DFT results

Formula	Case	Theory	Remark	Distance from the sheet's mid-plane [Å]
one Hf atom on free-standing graphene with a Stone-Wales defect	where it lands	r²SCAN+rVV10	this method missed its lab check	1.57